Simulation summary

Formula  Space group  Case  Theory  Result
SrCuCrAs2  I-4m2, No. 119  -  r2SCAN+rVV10  average DOS within approximately ±0.2 eV of the Fermi level 0.379 states/eV per atom; DOS spin polarization near EF 99.10 %; largest local magnetic moment (spin contribution) 3.185 μ_B
Y3Pt2Ga4(110) slab  C2/m, No. 12  7.9 Å thick film  DFT (PBEsol)  average DOS within approximately ±0.2 eV of the Fermi level 0.652 states/eV per atom